Simulation summary

[GGA-PBE] SnGeO4 in P21/c, +1% biaxial strain in the (001) plane: electron effective mass = 0.17 m_e